Computed values

Formula & Symmetry & System & Functional & Remark & Indium-115 quadrupole coupling constant eQV_zz/h [MHz] & ∫(ρ↑ − ρ↓) dV over the atom's Voronoi cell [electrons] \\
\hline
bixbyite In2O3 & Ia-3 & Ti_{In}-O_{i} complex, charge +2, spin 1/2, on the In site with 6 O at a mean 2.19 Å, about C1 symmetry, nucleus: In with 6 O at 2.10 to 2.31 Å, 4.52 Å from the atom with the most spin & r2SCAN on HSE06 geometries & - & 193 & -0.001 \\
InGaZnO4 & P2/m & W_{In}-V_{Zn} complex, Ga and Zn ordered in rows, charge 0, spin 1/2, on the In site with 6 O at a mean 2.19 Å, about C1 symmetry, nucleus: In with 6 O at 2.15 to 2.22 Å, 3.32 Å from the atom with the most spin & DD-PBE0 on HSE06 geometries & sensitive to the k-mesh & 165 & 0.007 \\